DFT results

Task: estimate the PBE+D3(BJ) result for an atomically thin sheet of ordered Zr₀.₅Ti₀.₅S₃ in Pm (1 layer).
Answer: mean distance to the nearest neighbour 2.300 Å, height between the outermost atoms 5.799 Å, lattice constant a 3.494 Å and lattice constant b 5.012 Å